compound, symmetry, system, expt., theory, remark, result
Li2InGaSe4, I-4, at 3 GPa, -, HSE, -, calculated Eg 3.0 eV
Mn₅Mo, "C2/m, no. 12", -, -, r²SCAN, doubtful, magnetization M 1.5 Bohr magnetons per atom
SiSSe, C2/m, at 3 GPa, -, HSE06+D3, -, first-shell Si bond distance (max.) 2.256 Å; volume change -17.48 %
Ti₂Co, "I4/mmm, no. 139", at p = 2 GPa, "Ti2Co (Fd-3m) at ambient pressure: band gap 0 eV (a metal, no gap)", DFT-LDA, -, calculated Eg 0.0 eV
ScAu5, F-43m, on the lattice of YAu5, -, DFT-LDA, -, calculated Eg 0.0 eV
ZnCrO4, P2/c, -, -, GGA-PBEsol, -, calculated Eg 0.7 eV
Co2Cd2Ge, P-3m1, -, -, SevenNet-0 (machine-learned potential), -, isotropic shear modulus μ (Hill approximation) 21.62 GPa; E_Hill 59.90 GPa; C11 123.5 GPa; C12 92.40 GPa; C13 69.19 GPa; C33 96.31 GPa
CaZn₂WAs₄, "I4̄2m, no. 121", -, -, GGA-PBEsol, -, calculated Eg 0.0 eV
Mg2PdIn, P4/mmm, -, -, GGA-PBEsol, -, V/N 18 Å^3/atom
InGa₃As₂Bi₂, "Amm2, no. 38", -, -, HLE17, -, density of electronic states g(E) within roughly 0.2 eV on either side of the Fermi level 0.043 states/eV per atom
InBi, "I4/m, no. 87", -, -, HISS, -, density of electronic states g(E) within roughly 0.2 eV on either side of the Fermi level 0.434 states/eV per atom
Sr₂Au₃Ge, "R3̄m, no. 166", biaxially strained by +0.75% in the (0001) plane, -, r²SCAN, without LO-TO splitting, highest Γ-point phonon frequency 144 1/cm
KInSe₂, "I4̄m2, no. 119", -, -, GGA-PBEsol, -, lowest ω_opt(Γ) (< 0 if imaginary) 62.82 1/cm
MgZnGeSe3S, P1, -, -, r²SCAN, -, longitudinal sound velocity vl (polycrystalline) 4.056 km s⁻¹; S-wave velocity of the polycrystalline material 2.301 km s⁻¹; Debye temperature derived from elastic moduli 263.1 K
CaBiAsO6, P312, "+1% biaxial strain in the (11-20) plane, other dimensions held", -, r²SCAN, -, strain energy per atom 1.867 meV atom⁻¹; ⟨σ∥⟩ (tension positive) 2.232 GPa
NaSrInF6, P312, at 7.5 GPa, -, GGA-PBEsol, -, lowest ω_opt(Γ) (< 0 if imaginary) -66.21 1/cm; mean high-frequency relative permittivity 2.215; static refractive index n(0) averaged over directions 1.488; ne − no -0.020
V₂Se₃Te, "P6̄m2, no. 187", -, -, GGA-PBEsol, -, density of electronic states g(E) within roughly 0.4 eV on either side of the Fermi level 0.509 states/eV per atom; spin polarization ratio near the Fermi energy -26.06 %; maximum local spin moment 1.246 μB
AgZn₂Al, "Pmmn, no. 59", at the lattice parameters of CuZn₂Al, -, r²SCAN, -, "⟨dNN⟩ 2.570 Å; ⟨dNN⟩ (Ag site, 10-fold coordination) 2.638 Å"
Ag₃Sn, "P6₃/mmc, no. 194", -, -, r²SCAN+rVV10, -, density of electronic states g(E) within roughly 0.2 eV on either side of the Fermi level 0.258 states/eV per atom
Ga₂Se₂Te, "I4₁md, no. 109", biaxially strained by +1.5% in the (100) plane, -, HSE, -, calculated minimum direct band gap 2.521 eV
HfV₅W₂, "I4/mmm, no. 139", -, -, PET-MAD-S 1.6 (machine-learned potential), without LO-TO splitting, highest Γ-point phonon frequency 296 1/cm
K₃AgBr₂, "I4/mmm, no. 139", -, -, HSE, -, calculated minimum direct band gap 2.329 eV
TaPtSi, "Pnma, no. 62", -, -, r²SCAN, -, density of electronic states g(E) within roughly 0.4 eV on either side of the Fermi level 0.484 states/eV per atom; isotropic shear modulus μ (Hill approximation) 81.59 GPa; E_Hill 219.9 GPa; Poisson's ratio (Voigt–Reuss–Hill average) 0.348; longitudinal sound velocity vl (polycrystalline) 4.857 km s⁻¹; S-wave velocity of the polycrystalline material 2.348 km s⁻¹
Mo₆AlSn, "Pm3̄, no. 200", -, -, HSE, -, calculated Eg 0.0 eV
TaSn3Se8, P2/m, -, -, r²SCAN+D3(BJ), -, density of electronic states g(E) within roughly 0.4 eV on either side of the Fermi level 0.193 states/eV per atom
NaSr₂AcSe₄, "P2/m, no. 10", -, -, GGA-PBEsol, -, V/N 30 Å^3/atom
GaAl₃N₃P, "Cm, no. 8", -, -, DFT-LDA, -, density of electronic states g(E) within roughly 0.2 eV on either side of the Fermi level 0.044 states/eV per atom
Sr2MnHgO2Se2, Cm, -, -, N12, -, directionally averaged hole effective mass (harmonic mean) 2.922 m0; maximum local spin moment 3.884 μB
LiAu₂BiCl₆, "R3̄, no. 148", -, -, r²SCAN, without LO-TO splitting, highest Γ-point phonon frequency 254 1/cm
ZrNbMoRu, "F4̄3m, no. 216", -, -, MACE-MPA-0 (machine-learned potential), without LO-TO splitting, highest Γ-point phonon frequency 214 1/cm
NbMo₂Se₂Te₄, "P3m1, no. 156", at p = 4.5 GPa, -, r²SCAN+rVV10, -, lattice parameter along the a axis 3.453 Å; cell parameter along the c axis 20.02 Å; density 7.656 g/cm3; ⟨dNN⟩ 2.656 Å; smallest first-neighbour distance of molybdenum 2.688 Å; first-shell Mo bond distance (max.) 2.697 Å
Se₂S, "C2, no. 5", biaxially strained by +1% in the (010) plane, -, r²SCAN+D3(BJ), doubtful: it relaxed to a cell whose proportions differ from the given one's by over 8%, strain energy per atom 0.983 meV atom⁻¹; ⟨σ∥⟩ (tension positive) 0.591 GPa